Simulation summary

Formula; Symmetry; Case; Theory; Surface energy γ [J m⁻²]
BONH2; P21/m; (011) surface; r2SCAN+rVV10; 0.12
(101̄2)-oriented Mg₂ZrS₃ surface; No. 164; -; r2SCAN+rVV10; 0.59